Q: What does DFT-r2SCAN give for InBiO₄ [Cmcm, no. 63] (constrained to the InVO₄ lattice)?
A: The calculated band gap is 0.44 eV.

Q: What does AM05 give for SrO [P6₃/mmc, no. 194]?
A: The shear modulus (VRH average) is 26.01 GPa, the VRH-averaged elastic modulus E is 69.67 GPa, the total energy with respect to the NaCl-type structure is 55.02 meV/atom, the vt (polycrystal) is 2.466 km s⁻¹ and the θD from elastic constants is 303.1 K.
Measurements on SrO (Fm-3m) find a Young's modulus of 146.9 GPa (240 K, Hill average of single-crystal elastic constants). Measurements on SrO (cubic, Fm-3m) find a shear modulus of 59 GPa (293 K, polycrystal average from single-crystal data). Measurements on SrO (rock salt, Fm-3m) find a transverse speed of sound of 3.43 km/s (polycrystal) and a Debye temperature of 437.8 K (298 K, from elastic constants, Hill average of single-crystal elastic constants, ultrasonic pulse).

Task: estimate the MACE-MPA-0 (machine-learned potential) result for MoWPt₆Ge₈ [R3, no. 146].
Answer: lowest ω_opt(Γ) (< 0 if imaginary) 26.92 cm^-1

Task: estimate the DFT-r2SCAN result for L10-ordered FeAu.
Answer: density 13.95 g/cc, mean nearest-neighbour (NN) spacing 2.766 Å, lattice parameter a 2.782 Å, cell length c 3.888 Å and average nearest-neighbor distance at the 12-coordinate Fe site 2.771 Å

Task: estimate the LDA+U result for Sr₃MgO [Pm3̄m, no. 221].
Answer: calculated band gap 0.00 eV

Q: What does PET-OMat-S (machine-learned potential) give for Pb3Ni2O5 [Cmmm]?
A: The volume per atom is 15.2 Å3/atom.

Q: What does rev-vdW-DF2 give for TiMo₂S₂Se₄ [P3m1, no. 156]?
A: The optical reflectivity at a wavelength of 589 nm is 44.16 %, the refractive index at 589 nm is 4.495, the 589 nm extinction coefficient is 1.415, the refractive index at 193 nm is 1.203 and the 193 nm extinction coefficient is 1.907.

Q: What does DFT-PBEsol give for MgCd₃TeSe₃ [R3m, no. 160]?
A: The second-order elastic constant C13 is 33.58 GPa, the second-order elastic constant C33 is 74.90 GPa, the second-order elastic constant C44 is 12.41 GPa, the νH is 0.362, the longitudinal sound velocity vl (polycrystalline) is 3.591 km s⁻¹ and the vt (polycrystal) is 1.668 km s⁻¹.